formula & case & method & remark & log10 of an upper bound on the rate constant in s⁻¹ (300 °C, in 100 Pa of N2) \\
\hline
gas-phase reaction SiI(CH3)3 → Si(CH3)3 + I & - & a collision-limit estimate on PBE0-D3(BJ) with Lindemann falloff & not checked against measurements & -13.5 \\
gas-phase reaction Al(acac)I2 → Al(CH3C(O)CHC(CH2)O)I2 + H & acac: acetylacetonate & a collision-limit estimate on ωB97M-V//PBE0-D3(BJ) with Lindemann falloff & not checked against measurements & -18.9 \\
gas-phase reaction Ti(N(CH3)2)4 → Ti(N(CH3)2)3 + N(CH3)2 & - & a collision-limit estimate on CCSD(T)//PBE0-D3(BJ) with Lindemann falloff & not checked against measurements & -12.2 \\
the gas-phase reaction HfF4 → HfF3 + F & - & a collision-limit estimate on CCSD(T)//PBE0-D3(BJ) with Lindemann falloff & not checked against measurements & -43.9 \\
gas-phase reaction CH3C(O)CHCO → CH3C(CH)O + CO & - & a collision-limit estimate on CCSD(T)//PBE0-D3(BJ) with Lindemann falloff & not checked against measurements; a ground state's spin is unsure; the products need a change of spin & -9.5 \\
gas-phase reaction CH3CHCHC(CH3)O → CH3C(O)CHCHCH2 + H & - & a collision-limit estimate on ωB97M-V//PBE0-D3(BJ) with Lindemann falloff & not checked against measurements & -15.4 \\
the gas-phase reaction RhCl3 → RhCl2 + Cl & - & a collision-limit estimate on ωB97M-V//PBE0-D3(BJ) with Lindemann falloff & not checked against measurements; unsure, as CCSD(T) disagrees; a ground state's spin is unsure; the products need a change of spin & -5.0 \\
gas-phase reaction SiH3I → SiH2I + H & - & a collision-limit estimate on r²SCAN-D4//PBE0-D3(BJ) with Lindemann falloff & not checked against measurements & -18.3 \\
gas-phase reaction Al(C2H5)2F → Al(C2H5)2 + F & - & a collision-limit estimate on CCSD(T)//PBE0-D3(BJ) with Lindemann falloff & not checked against measurements & -44.2 \\
gas-phase reaction C2H4 → CH2CH + H & - & a collision-limit estimate on CCSD(T)//PBE0-D3(BJ) with Lindemann falloff & not checked against measurements & -26.7 \\
gas-phase reaction CH3CH2OH → CH3CHOH + H & - & a collision-limit estimate on CCSD(T)//PBE0-D3(BJ) with Lindemann falloff & not checked against measurements & -18.8 \\
gas-phase reaction SiF2 → SiF + F & - & a collision-limit estimate on PBE0-D3(BJ) with Lindemann falloff & not checked against measurements & -46.3 \\
gas-phase reaction AlHBr2 → AlBr2 + H & - & a collision-limit estimate on PBE0-D3(BJ) with Lindemann falloff & not checked against measurements & -16.6 \\
gas-phase reaction Si(CH3)3(OC(CF3)(CHC(CF3)(O))) → Si(CH3)3(OC(CF3)(CHCO)) + CF3 & - & a collision-limit estimate on CCSD(T)//PBE0-D3(BJ) with Lindemann falloff & not checked against measurements & -11.3 \\
the gas-phase reaction Al(CH3CH(CH2)CH3)2(CH2CHCH2) → Al(CH3CH(CH2)CH3)(CH2CHCH2) + CH3CH(CH2)CH3 & - & a collision-limit estimate on ωB97M(2)//PBE0-D3(BJ) with Lindemann falloff & not checked against measurements & -8.5 \\
the gas-phase reaction Ni(Me-amd)2 → Ni(Me-amd) + Me-amd & Me-amd: N,N'-dimethylacetamidinate & a collision-limit estimate on r²SCAN-D4//PBE0-D3(BJ) with Lindemann falloff & not checked against measurements & -12.6 \\
gas-phase reaction WOI2 → WOI + I & - & a collision-limit estimate on r²SCAN-D4//PBE0-D3(BJ) with Lindemann falloff & not checked against measurements & -16.2 \\
the gas-phase reaction Cu(P(CH3)3)(acac) → Cu(P(CH3)3) + acac & acac: acetylacetonate & a collision-limit estimate on r²SCAN-D4//PBE0-D3(BJ) with Lindemann falloff & not checked against measurements & -18.9 \\
gas-phase reaction Mo((CH3)3CN)2Cl2 → Mo(CH3C(CH3)N)((CH3)3CN)Cl2 + CH3 & - & a collision-limit estimate on CCSD(T)//PBE0-D3(BJ) with Lindemann falloff & not checked against measurements & -4.7 \\
the gas-phase reaction CHCOH → CHCO + H & - & a collision-limit estimate on ωB97M-V//PBE0-D3(BJ) with Lindemann falloff & not checked against measurements & -13.5 \\
gas-phase reaction SiHF3 → SiF3 + H & - & a collision-limit estimate on CCSD(T)//PBE0-D3(BJ) with Lindemann falloff & not checked against measurements & -23.1 \\
gas-phase reaction SiH2Cl2 → SiHCl2 + H & - & a collision-limit estimate on CCSD(T)//PBE0-D3(BJ) with Lindemann falloff & not checked against measurements & -20.2 \\
gas-phase reaction WOI2 → WI2 + O & - & a collision-limit estimate on ωB97M(2)//PBE0-D3(BJ) with Lindemann falloff & not checked against measurements & -53.6 \\
gas-phase reaction Ru(Me-amd)2(CO)2 → Ru(Me-amd)2(CO) + CO & Me-amd: N,N'-dimethylacetamidinate & a collision-limit estimate on ωB97M-V//PBE0-D3(BJ) with Lindemann falloff & not checked against measurements & 4.2 \\